Calculated properties

Ga3AlBAs5 (space group Imm2), Be-for-Al substitution, 1 in every 5 substituted by hybrid DFT (HSE06) => computed gap between filled and empty levels 0.000 eV
RuCo6Cu5 (space group Pm), neutral Cu-site vacancy (next to 5 Co and 7 Cu), simulation box of 48 atoms by DFT-PBEsol => density of states within about 0.4 eV of the Fermi level 1.020 states/eV per atom, spin polarisation near the Fermi level -47.10 %, net spin moment of the cell 39.08 μB, largest spin moment on one atom 1.704 μB
V3Ru5 (space group Pbam), (100) surface, 5.2 Å film by DFT-PBEsol => work function 4.43 eV
Sc3Pt2Zn9 (space group C2/m) by r2SCAN+SOC => density of states within about 0.4 eV of the Fermi level 0.443 states/eV per atom
Y4Ru3Ni (space group I4/mmm), (100) face, d_slab = 7.1 Å by HISS => computed band gap 0.00 eV
Ba2Al (space group P-62m), (10-10) face, d_slab = 22.7 Å by DFT (LDA) => density of states within about 0.2 eV of the Fermi level 1.007 states/eV per atom
Cs2CaSe2 (space group C2/c), neutral Cs vacancy, 30-atom cell, from the pure elements by DFT (r2SCAN) (remark: doubtful: it includes the strain energy of another functional's geometry) => defect formation energy 3.29 eV
Fe4NiGa2 (space group R-3m), neutral interstitial C, vs. pure elements, 28 atoms/cell by DFT (r2SCAN) => defect formation energy 1.73 eV
Fe4IrAl5 (space group P4/mmm), (110) face, d_slab = 8.2 Å by DFT (r2SCAN) => surface energy 1.44 J/m2
La2CuGa4Al3 (space group P-4m2), neutral Al-site vacancy (5-fold site), vs. pure elements, 30 atoms/cell by hybrid DFT (HSE06) (remark: doubtful: it includes the strain energy of another functional's geometry) => defect formation energy 0.22 eV
CaIrSn (space group P31m), In-for-Sn substitution, 1 in every 9 substituted by DFT-PBEsol => density of states within about 0.4 eV of the Fermi level 0.505 states/eV per atom
Ba8RhAu2Cu (space group P2/m) by DFT (r2SCAN) => lattice constant a 7.611 Å, lattice constant b 9.515 Å, lattice constant c 7.705 Å
ordered PbZr0.5Ti0.5O3 (space group Cm), neutral Zr-site vacancy, simulation box of 40 atoms by DFT-PBEsol => computed gap between filled and empty levels 0.615 eV
YbZnSn (space group P6_3mc), (10-10) face, d_slab = 11.9 Å by hybrid DFT (HSE06) (remark: doubtful: it includes the strain energy of another functional's geometry) => surface energy 1.25 J/m2
Ta2VMo3 (space group R-3m) by OFR2 (remark: doubtful: it includes the strain energy of another functional's geometry) => energy of mixing from TaV2 and TaMo2 in the Fd-3m structure -63.77 meV/atom
BaPdSn3 (space group I4mm) by vdW-DF-cx (remark: doubtful: it includes the strain energy of another functional's geometry) => energy of formation -0.71 eV/atom
MgPd3Cu2, (10-10) surface slab, approximately 7 Å thick, {211} in cubic notation, with gold replacing the outermost copper by hybrid DFT (HSE06) => work function 4.90 eV
Zr2NbAu (space group P4/mmm), neutral antisite Au on the Nb sublattice, simulation box of 32 atoms by DFT (LDA) => density of states within about 0.4 eV of the Fermi level 1.058 states/eV per atom
Cu2SnCl6 (space group R3) by HSE06+D3 => computed band gap 2.35 eV
γ-GaSe (space group R3m), Si substituting for Se (site 2 of 2), 1 in 14 by HSE06+D3(BJ) => computed gap between filled and empty levels 0.625 eV
Cs2LaLuS4 (space group P-3m1), Sr substituting for La, 1 in 4 by DFT (r2SCAN) => lattice constant a 4.159 Å, lattice constant c 16.18 Å, mean distance from the doped site to its 6 nearest neighbours 2.955 Å, change in volume per atom 0.022 %
TaWReS6 (space group Cm) by vdW-DF2 => mean electron mass 1.31 m_e
Nb7B6S (space group P-1), far configuration by mBEEF => density of states within about 0.4 eV of the Fermi level 0.364 states/eV per atom
Sc4RhAu2Ag (space group R-3m) by SevenNet-0 (machine-learned potential) (remark: without LO-TO splitting) => top optical phonon 180 cm-1